Computed values

amorphous-phase InGaZnO4, O atom (bonded to 2 In, 1 Ga and 1 Zn at 1.85 to 2.19 Å), defect-free, quenched sample 2; LAK on r²SCAN geometries (remark: such values missed their lab check; a learned potential made the glass); ¹⁷O QCC (C_Q) -2.18 MHz
α-cristobalite SiO2(101) with 4.9 single silanols per nm², etch step (*CH2)(*O)2SiF + HF(g) + H2O(g) → (*CH2)(*O)SiF2 + *OH + H2O(g) (HF breaking the Si-O back bond, with H2O as the proton's relay; CH2 in place of one of the site's O neighbours), 1.63 nm² cell; RPBE//r²SCAN+rVV10 (remark: not checked against measurements); simultaneous adsorption energy of both reactant molecules (below zero when bound) -0.79 eV; ΔE (separated reactants → separated products) 0.56 eV; ΔE_rxn (separated reactants → separated products, best site found) -0.04 eV; E(adsorbed products) − E(separated reactants) 0.43 eV